Q: What does HSE06 give for orthorhombic RuFePd₂Sr₂Ge₄ (space group C222, #21) (remark: doubtful: the cell isn't fully relaxed)?
A: The electronic DOS in a window of about ±0.4 eV centered on the Fermi energy is 0.308 states/eV per atom, the spin polarization near the Fermi level is 9.91 %, the maximum local spin moment is 3.319 μ_B and the mixing energy relative to SrPdRuGe₂ and SrPdFeGe₂ in the I4̄m2 structure is 9.108 meV/atom.

Task: estimate the PBEsol result for LuWO4 (space group P2/c) (+1.6% biaxial strain in the (010) plane).
Answer: electronic DOS in a window of about ±0.4 eV centered on the Fermi energy 0.469 states/eV per atom, E(ε) − E(0) 5.104 meV/atom and ⟨σ_∥⟩ (tension positive) 4.326 GPa